{"formula": "GaN", "sg": "P6_3mc", "case": "ordered substitutional alloy with In occupying 1/6 of the Ga sites, wurtzite, charge-neutral Ga5InN6 supercell, space group P31m, (10-10)[-12-10] shear, other stress components relaxed", "xc": "r²SCAN", "elastic strain energy per atom at a shear strain of 1.4% [meV/atom]": 0.8, "elastic strain energy per atom at a shear strain of 3.5% [meV/atom]": 4.6, "elastic strain energy per atom at a shear strain of 7% [meV/atom]": 18.3, "elastic strain energy per atom at a shear strain of 10.5% [meV/atom]": 40.5, "elastic strain energy per atom at a shear strain of 14% [meV/atom]": 70.3, "elastic strain energy per atom at a shear strain of 17.5% [meV/atom]": 106.9}